Simulation summary

Compound & Symmetry & Case & Functional & Remark & Result \\
\hline
NiSi & Pnma, orthorhombic & vacancy-mediated migration of Sc, substitutional on the Ni site, paired with a Ni vacancy, b < a < c setting & r²SCAN & in the lowest pair an atom of Si has filled the Ni vacancy and left its own site empty & Bader charge of Sc (in the lowest state) 1.55 e; magnetic moment of Sc (in the lowest state) 0 μB; relaxation volume (in the lowest state) 6.2 Å³; shortest Sc-Ni distance (in the lowest state) 2.50 Å; shortest Sc-Si distance (in the lowest state) 2.60 Å \\
hydroxylated (001) surface of monoclinic HfO$_{2}$ with 7.6 bridging OH groups per nm² & - & N atom (in C8H24N4Ta; bonded to 2 C and Ta; one of 2 alike) of the adsorbed product of the step O-H* + Ta(NMe2)5 → O-Ta(NMe2)4* + HNMe2, coverage 0.95 × 10¹⁴ cm⁻² & r²SCAN+rVV10 & the product may have lower forms & shortest bond length N-C 1.45 Å; longest bond length N-C 1.46 Å; bond length N-Ta 2.05 Å; height above the adsorbate-free surface's top heavy atom 3.2 Å \\
adsorbate-free NiAl(110) & - & ordered monolayer of the carboxylic acid C3H6O2 (R-COOH → RCOO* + ½ H2, R = ethyl) & r²SCAN+rVV10 on rev-vdW-DF2 geometries & this kind of calculation missed its lab check & packing density with the lowest energy per molecule (out of 3.46 and 4.33) 3.46 molecules/nm² \\
aqueous conversion of [Pb(C2H5O7P2)(H2O)3]⁻ (roughly square pyramidal, singlet, ligand bound by 2 phosphoryl O, protonated at alcohol O and phosphoryl O) to [Pb(C2H5O7P2)(H2O)]⁻ (seesaw, singlet, ligand bound by 3 phosphoryl O, protonated at alcohol O and phosphoryl O) & - & balanced by liquid water; ligand, in any protonation state: 1-hydroxyethane-1,1-diphosphonate & r²SCAN-D4/SMD//B3LYP-D4 with no outer waters & not checked against measurements & standard Gibbs energy change at 25 °C -20.0 kJ/mol \\
bond-switching model of amorphous SiO$_{2}$ at normal density & - & one Cl2 molecule, lowest-energy site in one cell, centered 3.1 Å from the nearest atom of the pristine glass, shortest contact Cl–O 3.15 Å & PBE0-D3(BJ) on r²SCAN+rVV10 geometries & not checked against measurements; the glass is a bond-switching model & solution energy (from the free gas, negative if bound) -0.47 eV \\
bimolecular gas-phase insertion step SiHCl + In(CH$_{3}$)$_{3}$ → In(SiHClCH$_{3}$)(CH$_{3}$)$_{2}$ & - & - & r²SCAN-D4//ωB97X-D3(BJ) & - & reaction enthalpy at 298 K -254.7 kJ/mol \\
amorphous phase of In-Ga-Zn-O with 3:2:1 cation stoichiometry & - & In atom (bonded to 6 O; 3.72 Å from the defect) at an O vacancy holding one H (charge -1; as H on metal; the missing O was bonded to 1 In, 1 Ga and 1 Zn; nearest metals In at 1.7 Å, Ga at 1.8 Å, Ga at 2.7 Å, Ga at 3.1 Å and In at 3.7 Å) & r²SCAN & not checked against measurements; a learned potential made the glass; metals trap two of the electrons, and in HSE06 such forms are almost never as stable as charge +1; includes a lasting rearrangement of the glass; without the cell's charged background, about 0.2 eV higher per unit of positive charge; with the core hole its sign may differ & initial-state In 1s binding-energy shift (relative to its element's mean in the defect-free film) 0.05 eV; initial-state In 1s binding-energy shift (relative to the same atom without the defect) -0.03 eV \\
C on Ga's site with added H near the interface of Si3N4 on the polar faces of GaN & - & d = 5.7 Å into GaN, interface 1: Ga-polar GaN(0001)/Si$_{3}$N$_{4}$ & HISS & one site in one model; not checked against measurements & binding energy (positive if bound) relative to a free H atom (charge 0 before and after) 3.58 eV; binding energy (positive if bound) relative to a free H atom (Fermi level at the CBM of GaN) 3.58 eV \\